Relaxed structures from a DFT study of SiMe3(NHSiMe3) adsorbed on bare GaN(10-10)

They can include metastable forms and reference structures, such as a clean host or a free molecule. Learned potentials proposed many of the starting structures, and made any amorphous part.

A slab (C6Ga88H19N89Si2), relaxed in r2SCAN+rVV10 with the first 88 atoms held:
204
Lattice="14.069 0 0 -4.8031 12.853 0 0 0 33" pbc="T T F"
N 3.445 1.013 5
N 9.403 2.182 5
N 1.293 3.35 5
N 7.251 4.519 5
N -0.86 5.687 5
N 5.099 6.856 5
N 11.057 8.024 5
N 2.946 9.193 5
N 8.905 10.361 5
N 0.794 11.529 5
N 6.753 12.698 5
Ga 12.874 1.059 5.248
Ga 4.763 2.227 5.248
Ga 10.721 3.396 5.248
Ga 2.611 4.564 5.248
Ga 8.569 5.732 5.248
Ga 0.458 6.901 5.248
Ga 6.417 8.069 5.248
Ga -1.694 9.238 5.248
Ga 4.264 10.406 5.248
Ga -3.846 11.575 5.248
Ga 2.112 12.743 5.248
Ga 10.024 0.594 5.796
Ga 1.913 1.762 5.796
Ga 7.872 2.93 5.796
Ga -0.239 4.099 5.796
Ga 5.719 5.267 5.796
Ga -2.392 6.436 5.796
Ga 3.567 7.604 5.796
Ga 9.525 8.773 5.796
Ga 1.415 9.941 5.796
Ga 7.373 11.11 5.796
Ga -0.738 12.278 5.796
N 0.483 0.445 5.881
N 6.441 1.613 5.881
N 12.4 2.782 5.881
N 4.289 3.95 5.881
N 10.247 5.119 5.881
N 2.137 6.287 5.881
N 8.095 7.455 5.881
N -0.016 8.624 5.881
N 5.943 9.793 5.881
N -2.168 10.961 5.881
N 3.791 12.129 5.881
N 10.475 1.009 7.729
N 2.364 2.178 7.729
N 8.323 3.346 7.729
N 0.212 4.514 7.729
N 6.17 5.683 7.729
N -1.94 6.851 7.729
N 4.018 8.02 7.729
N 9.976 9.188 7.729
N 1.866 10.357 7.729
N 7.824 11.525 7.729
N -0.287 12.694 7.729
Ga 5.942 1.153 7.779
Ga 11.9 2.322 7.779
Ga 3.789 3.49 7.779
Ga 9.748 4.659 7.779
Ga 1.637 5.827 7.779
Ga 7.595 6.995 7.779
Ga -0.515 8.164 7.779
Ga 5.443 9.332 7.779
Ga -2.667 10.501 7.779
Ga 3.291 11.669 7.779
Ga 9.249 12.838 7.779
N 7.502 0.431 8.649
Ga 2.98 0.585 8.622
N 13.46 1.599 8.649
Ga 8.939 1.754 8.622
N 5.35 2.768 8.649
Ga 0.828 2.922 8.622
N 11.308 3.936 8.649
Ga 6.787 4.091 8.622
N 3.197 5.104 8.649
Ga -1.324 5.259 8.622
N 9.156 6.273 8.649
Ga 4.634 6.428 8.622
N 1.045 7.441 8.649
Ga 10.592 7.596 8.622
N 7.003 8.61 8.649
Ga 2.482 8.765 8.622
N -1.107 9.778 8.649
Ga 8.44 9.933 8.622
N 4.851 10.947 8.649
Ga 0.33 11.101 8.622
N -3.26 12.115 8.649
Ga 6.288 12.27 8.622
N 3.455 0.998 10.488
Ga 12.996 1.169 10.507
N 9.406 2.185 10.48
Ga 4.878 2.329 10.506
N 1.295 3.349 10.477
Ga 10.844 3.509 10.508
N 7.255 4.521 10.482
Ga 2.728 4.674 10.505
N -0.858 5.689 10.48
Ga 8.691 5.846 10.509
N 5.1 6.859 10.477
Ga 0.578 7.019 10.512
N 11.058 8.024 10.479
Ga 6.536 8.181 10.506
N 2.933 9.203 10.489
Ga -1.571 9.349 10.509
N 8.909 10.363 10.48
Ga 4.374 10.514 10.507
N 0.796 11.53 10.479
Ga -3.716 11.683 10.511
N 6.752 12.701 10.482
Ga 2.225 12.847 10.501
Ga 9.996 0.571 11.345
Ga 1.892 1.732 11.341
Ga 7.846 2.907 11.344
Ga -0.265 4.073 11.344
Ga 5.691 5.245 11.341
Ga 3.535 7.585 11.342
Ga 7.348 11.085 11.342
N 0.461 0.424 11.396
N 6.425 1.59 11.403
N 12.376 2.76 11.404
N 4.27 3.929 11.396
N 10.225 5.098 11.405
N 2.116 6.265 11.397
Ga 11.654 6.414 11.351
N 8.072 7.438 11.404
N -0.042 8.606 11.406
Ga 9.503 8.75 11.35
N 5.919 9.777 11.397
Ga 1.37 9.935 11.395
N -2.186 10.935 11.405
N 3.764 12.115 11.407
Ga -0.747 12.233 11.394
N 2.383 2.194 13.228
N 8.344 3.358 13.249
N 0.23 4.526 13.242
N 6.19 5.705 13.242
N -1.921 6.873 13.246
N 4.04 8.037 13.229
N 10.001 9.206 13.246
N 7.842 11.543 13.241
N 10.485 1.031 13.251
Ga 5.952 1.163 13.306
Ga 11.927 2.345 13.335
Ga 3.808 3.514 13.317
Ga 9.777 4.682 13.335
Ga 1.653 5.853 13.324
Ga 7.621 7.022 13.333
Ga -0.493 8.214 13.34
Ga 5.469 9.353 13.316
N 1.858 10.382 13.273
Ga -2.611 10.517 13.337
Ga 3.296 11.682 13.314
N -0.258 12.682 13.274
Ga -4.784 12.85 13.323
Ga 2.867 0.469 13.869
Ga 8.805 1.634 13.879
Ga 0.706 2.801 13.86
Ga 6.665 3.983 13.861
Ga -1.444 5.151 13.871
Ga 4.504 6.316 13.862
Ga 10.472 7.484 13.877
Ga 2.359 8.654 13.875
Ga 8.324 9.82 13.87
Ga 6.168 12.159 13.861
N 13.458 1.586 14.131
N 5.352 2.765 14.118
N 11.308 3.933 14.137
N 3.19 5.099 14.131
N 9.15 6.269 14.136
N 1.032 7.43 14.125
N 6.998 8.613 14.135
N 4.845 10.951 14.125
N -3.263 12.101 14.127
N 7.481 0.418 14.18
N -1.111 9.771 14.184
Ga 0.254 11.023 14.187
H 3.57 9.776 15.481
H 4.202 1.627 15.595
H 1.506 12.468 15.719
H 2.582 0.845 16.003
H 2.245 8.575 16.043
N 0.9 11.723 16.13
C 3.594 1.102 16.347
C 2.943 9.386 16.296
H -1.876 10.604 16.505
H 3.93 12.267 16.857
H 3.652 8.946 17.005
H 3.425 1.856 17.123
Si 2.048 10.766 17.17
Si -0.416 12.462 17.151
C -1.723 11.173 17.428
H -2.665 11.673 17.668
C 3.361 11.955 17.739
H 0.459 9.122 18.077
H -1.496 10.473 18.231
H 2.98 12.847 18.233
H 4.056 11.455 18.419
H 5.695 1.219 18.491
C 1.141 9.851 18.523
C 5.095 0.336 18.729
H 1.899 9.284 19.07
H 0.585 10.441 19.246
H 4.244 0.682 19.324
H 0.889 12.534 19.358

A slab (C6Ga88H19N89Si2), relaxed in r2SCAN+rVV10 with the first 88 atoms held:
204
Lattice="14.069 0 0 -4.8031 12.853 0 0 0 33" pbc="T T F"
N 3.445 1.013 5
N 9.403 2.182 5
N 1.293 3.35 5
N 7.251 4.519 5
N -0.86 5.687 5
N 5.099 6.856 5
N 11.057 8.024 5
N 2.946 9.193 5
N 8.905 10.361 5
N 0.794 11.529 5
N 6.753 12.698 5
Ga 12.874 1.059 5.248
Ga 4.763 2.227 5.248
Ga 10.721 3.396 5.248
Ga 2.611 4.564 5.248
Ga 8.569 5.732 5.248
Ga 0.458 6.901 5.248
Ga 6.417 8.069 5.248
Ga -1.694 9.238 5.248
Ga 4.264 10.406 5.248
Ga -3.846 11.575 5.248
Ga 2.112 12.743 5.248
Ga 10.024 0.594 5.796
Ga 1.913 1.762 5.796
Ga 7.872 2.93 5.796
Ga -0.239 4.099 5.796
Ga 5.719 5.267 5.796
Ga -2.392 6.436 5.796
Ga 3.567 7.604 5.796
Ga 9.525 8.773 5.796
Ga 1.415 9.941 5.796
Ga 7.373 11.11 5.796
Ga -0.738 12.278 5.796
N 0.483 0.445 5.881
N 6.441 1.613 5.881
N 12.4 2.782 5.881
N 4.289 3.95 5.881
N 10.247 5.119 5.881
N 2.137 6.287 5.881
N 8.095 7.455 5.881
N -0.016 8.624 5.881
N 5.943 9.793 5.881
N -2.168 10.961 5.881
N 3.791 12.129 5.881
N 10.475 1.009 7.729
N 2.364 2.178 7.729
N 8.323 3.346 7.729
N 0.212 4.514 7.729
N 6.17 5.683 7.729
N -1.94 6.851 7.729
N 4.018 8.02 7.729
N 9.976 9.188 7.729
N 1.866 10.357 7.729
N 7.824 11.525 7.729
N -0.287 12.694 7.729
Ga 5.942 1.153 7.779
Ga 11.9 2.322 7.779
Ga 3.789 3.49 7.779
Ga 9.748 4.659 7.779
Ga 1.637 5.827 7.779
Ga 7.595 6.995 7.779
Ga -0.515 8.164 7.779
Ga 5.443 9.332 7.779
Ga -2.667 10.501 7.779
Ga 3.291 11.669 7.779
Ga 9.249 12.838 7.779
N 7.502 0.431 8.649
Ga 2.98 0.585 8.622
N 13.46 1.599 8.649
Ga 8.939 1.754 8.622
N 5.35 2.768 8.649
Ga 0.828 2.922 8.622
N 11.308 3.936 8.649
Ga 6.787 4.091 8.622
N 3.197 5.104 8.649
Ga -1.324 5.259 8.622
N 9.156 6.273 8.649
Ga 4.634 6.428 8.622
N 1.045 7.441 8.649
Ga 10.592 7.596 8.622
N 7.003 8.61 8.649
Ga 2.482 8.765 8.622
N -1.107 9.778 8.649
Ga 8.44 9.933 8.622
N 4.851 10.947 8.649
Ga 0.33 11.101 8.622
N -3.26 12.115 8.649
Ga 6.288 12.27 8.622
Ga 7.038 0.001 10.508
N 3.448 1.014 10.482
Ga 12.993 1.168 10.51
N 9.407 2.182 10.482
Ga 4.884 2.339 10.508
N 1.293 3.353 10.481
Ga 10.842 3.507 10.51
N 7.253 4.52 10.48
Ga 2.731 4.676 10.509
N -0.862 5.689 10.483
Ga 8.69 5.845 10.509
N 5.1 6.857 10.481
Ga 0.578 7.009 10.506
N 11.055 8.027 10.483
Ga 6.538 8.181 10.509
N 2.947 9.195 10.48
Ga -1.576 9.345 10.505
N 8.907 10.359 10.482
Ga 4.385 10.517 10.509
N 0.798 11.531 10.48
Ga -3.731 11.684 10.503
N 6.756 12.697 10.482
Ga 9.999 0.567 11.349
Ga 1.886 1.739 11.344
Ga 7.847 2.907 11.349
Ga 5.693 5.243 11.349
Ga 3.538 7.58 11.348
Ga -0.76 12.251 11.35
N 0.463 0.423 11.405
N 6.421 1.594 11.401
N 12.379 2.76 11.405
N 4.267 3.93 11.403
Ga -0.268 4.076 11.35
N 10.224 5.097 11.404
N 2.113 6.266 11.404
Ga 11.645 6.415 11.356
N 8.072 7.434 11.401
N -0.036 8.603 11.393
Ga 9.497 8.747 11.368
N 5.92 9.772 11.402
Ga 1.387 9.918 11.353
N -2.191 10.945 11.39
Ga 7.35 11.08 11.357
N 3.769 12.11 11.404
N 10.497 1.026 13.25
N 2.384 2.201 13.244
N 8.344 3.364 13.249
N 6.19 5.699 13.246
N -1.926 6.87 13.248
N 4.034 8.038 13.246
N 1.885 10.376 13.246
N 7.847 11.538 13.249
N -0.261 12.709 13.246
Ga 0.008 0.005 13.33
Ga 5.97 1.177 13.328
Ga 11.926 2.345 13.338
Ga 3.816 3.518 13.334
N 0.232 4.533 13.251
Ga 9.771 4.69 13.337
Ga 1.661 5.853 13.337
Ga 7.624 7.02 13.331
Ga -0.493 8.186 13.314
N 9.987 9.205 13.258
Ga 5.472 9.35 13.332
Ga -2.643 10.518 13.298
Ga 3.317 11.69 13.336
Ga 2.869 0.483 13.859
Ga 8.817 1.641 13.876
Ga 0.704 2.81 13.879
Ga 6.664 3.978 13.877
Ga -1.449 5.15 13.879
Ga 4.514 6.317 13.877
Ga 10.479 7.493 13.936
Ga 2.357 8.653 13.876
Ga 8.315 9.821 13.936
Ga 0.217 10.99 13.915
Ga 6.169 12.154 13.877
N 7.499 0.427 14.137
N 13.46 1.592 14.139
N 5.346 2.762 14.135
N 11.304 3.933 14.135
N 3.194 5.104 14.136
N 9.149 6.27 14.143
N 1.035 7.442 14.135
N 6.989 8.594 14.139
N -1.116 9.775 14.098
N 4.85 10.941 14.134
N -3.248 12.112 14.137
H -2.388 8.636 15.637
H 9.324 10.879 15.627
H 0.853 11.933 15.846
H -2.646 11.666 16.145
H 3.902 1.206 16.325
H 8.392 9.5 16.402
H 0.48 10.242 16.403
H 10.401 7.635 16.497
C -2.837 8.344 16.6
C 9.022 10.381 16.564
C 0.622 11.283 16.709
H -2.039 7.837 17.149
H 8.432 11.122 17.109
N -2.381 11.282 17.06
H 1.535 11.335 17.31
C 3.888 0.931 17.388
Si -3.415 9.951 17.402
Si -0.896 11.931 17.642
H 3.006 1.394 17.837
H 4.779 1.402 17.813
C 10.403 9.671 19.226
H 9.657 8.887 19.379
C -0.666 11.486 19.439
H -0.525 10.41 19.571
H -2.75 9.352 19.725
H 10.047 10.577 19.721
H 0.223 11.98 19.837
H -1.521 11.789 20.046

A slab (C6Ga88H19N89Si2), relaxed in r2SCAN+rVV10 with the first 88 atoms held:
204
Lattice="14.069 0 0 -4.8031 12.853 0 0 0 33" pbc="T T F"
N 3.445 1.013 5
N 9.403 2.182 5
N 1.293 3.35 5
N 7.251 4.519 5
N -0.86 5.687 5
N 5.099 6.856 5
N 11.057 8.024 5
N 2.946 9.193 5
N 8.905 10.361 5
N 0.794 11.529 5
N 6.753 12.698 5
Ga 12.874 1.059 5.248
Ga 4.763 2.227 5.248
Ga 10.721 3.396 5.248
Ga 2.611 4.564 5.248
Ga 8.569 5.732 5.248
Ga 0.458 6.901 5.248
Ga 6.417 8.069 5.248
Ga -1.694 9.238 5.248
Ga 4.264 10.406 5.248
Ga -3.846 11.575 5.248
Ga 2.112 12.743 5.248
Ga 10.024 0.594 5.796
Ga 1.913 1.762 5.796
Ga 7.872 2.93 5.796
Ga -0.239 4.099 5.796
Ga 5.719 5.267 5.796
Ga -2.392 6.436 5.796
Ga 3.567 7.604 5.796
Ga 9.525 8.773 5.796
Ga 1.415 9.941 5.796
Ga 7.373 11.11 5.796
Ga -0.738 12.278 5.796
N 0.483 0.445 5.881
N 6.441 1.613 5.881
N 12.4 2.782 5.881
N 4.289 3.95 5.881
N 10.247 5.119 5.881
N 2.137 6.287 5.881
N 8.095 7.455 5.881
N -0.016 8.624 5.881
N 5.943 9.793 5.881
N -2.168 10.961 5.881
N 3.791 12.129 5.881
N 10.475 1.009 7.729
N 2.364 2.178 7.729
N 8.323 3.346 7.729
N 0.212 4.514 7.729
N 6.17 5.683 7.729
N -1.94 6.851 7.729
N 4.018 8.02 7.729
N 9.976 9.188 7.729
N 1.866 10.357 7.729
N 7.824 11.525 7.729
N -0.287 12.694 7.729
Ga 5.942 1.153 7.779
Ga 11.9 2.322 7.779
Ga 3.789 3.49 7.779
Ga 9.748 4.659 7.779
Ga 1.637 5.827 7.779
Ga 7.595 6.995 7.779
Ga -0.515 8.164 7.779
Ga 5.443 9.332 7.779
Ga -2.667 10.501 7.779
Ga 3.291 11.669 7.779
Ga 9.249 12.838 7.779
N 7.502 0.431 8.649
Ga 2.98 0.585 8.622
N 13.46 1.599 8.649
Ga 8.939 1.754 8.622
N 5.35 2.768 8.649
Ga 0.828 2.922 8.622
N 11.308 3.936 8.649
Ga 6.787 4.091 8.622
N 3.197 5.104 8.649
Ga -1.324 5.259 8.622
N 9.156 6.273 8.649
Ga 4.634 6.428 8.622
N 1.045 7.441 8.649
Ga 10.592 7.596 8.622
N 7.003 8.61 8.649
Ga 2.482 8.765 8.622
N -1.107 9.778 8.649
Ga 8.44 9.933 8.622
N 4.851 10.947 8.649
Ga 0.33 11.101 8.622
N -3.26 12.115 8.649
Ga 6.288 12.27 8.622
Ga 7.035 0 10.508
N 3.445 1.016 10.478
Ga 12.994 1.172 10.508
N 9.403 2.191 10.478
Ga 4.883 2.338 10.505
N 1.292 3.354 10.481
Ga 10.838 3.512 10.508
N 7.252 4.522 10.476
Ga 2.733 4.675 10.508
N -0.876 5.694 10.488
Ga 8.682 5.837 10.493
N 5.11 6.847 10.489
Ga 0.572 7.007 10.506
N 11.061 8.027 10.472
Ga 6.542 8.174 10.512
N 2.949 9.192 10.48
Ga -1.575 9.348 10.506
N 8.908 10.347 10.484
Ga 4.385 10.515 10.507
N 0.796 11.528 10.481
Ga -3.733 11.681 10.506
N 6.758 12.698 10.476
Ga 9.999 0.571 11.334
Ga 1.886 1.738 11.347
Ga -0.269 4.082 11.345
Ga 3.543 7.575 11.344
Ga 1.385 9.91 11.347
Ga 7.352 11.082 11.341
Ga -0.768 12.253 11.346
N 0.459 0.426 11.4
N 6.42 1.593 11.392
N 12.375 2.768 11.401
Ga 7.834 2.915 11.36
N 4.269 3.93 11.396
N 10.216 5.121 11.414
Ga 5.705 5.229 11.38
N 2.113 6.267 11.399
Ga 11.644 6.447 11.394
N 8.092 7.418 11.42
N -0.041 8.597 11.399
Ga 9.528 8.737 11.385
N 5.924 9.77 11.399
N -2.195 10.942 11.395
N 3.773 12.11 11.4
N 10.506 1.024 13.232
N 2.386 2.196 13.244
N 8.341 3.373 13.221
N 0.227 4.534 13.248
N 4.036 8.04 13.247
N 9.992 9.162 13.243
N 1.894 10.375 13.243
N 7.845 11.549 13.24
N -0.261 12.724 13.239
Ga 0.01 0.011 13.331
Ga 5.963 1.207 13.319
Ga 11.929 2.347 13.327
Ga 3.837 3.507 13.32
Ga 9.789 4.664 13.273
N 6.208 5.693 13.27
Ga 1.663 5.847 13.329
N -1.976 6.872 13.27
Ga 7.61 7.033 13.292
Ga -0.511 8.17 13.329
Ga 5.467 9.358 13.326
Ga -2.66 10.508 13.318
Ga 3.318 11.695 13.331
Ga 8.82 1.644 13.821
Ga 2.859 0.467 13.869
Ga 0.71 2.811 13.871
Ga -1.451 5.164 13.867
Ga 4.519 6.312 13.86
Ga 2.35 8.647 13.871
Ga 8.341 9.828 13.851
Ga 0.212 10.997 13.852
Ga 6.168 12.156 13.868
N 7.502 0.441 14.118
N 13.457 1.601 14.136
N 5.35 2.775 14.133
N 11.298 3.938 14.131
Ga 6.719 4.013 14.103
N 3.199 5.098 14.12
N 1.033 7.433 14.13
N 7.014 8.615 14.111
N -1.1 9.787 14.086
N 4.85 10.944 14.136
N -3.264 12.105 14.127
N 9.129 6.236 14.291
Ga 10.617 7.641 14.327
H 8.265 3.57 15.891
N 7.609 4.354 15.941
Si 8.719 5.811 15.944
C -2.94 8.276 16.127
H -2.959 9.367 16.112
H 6.839 7.393 16.301
H -1.904 7.992 16.328
H 5.642 1.877 16.362
H 4.422 4.689 16.374
H 10.421 4.165 16.67
H 11.081 5.779 16.761
C 7.776 7.16 16.808
H 8.348 8.088 16.803
C 10.178 5.196 16.934
H 10.511 7.925 16.95
H 7.15 1.51 17.203
C 6.23 2.098 17.255
C 5.003 4.925 17.271
H 5.19 6.001 17.297
Si 6.558 3.92 17.369
H 7.574 6.898 17.847
H 9.952 5.247 18.002
H 5.681 1.771 18.143
H 4.371 4.689 18.132
H 8.396 3.623 19.011
C 7.479 4.215 18.969
H 7.736 5.253 19.177
H 6.838 3.868 19.785
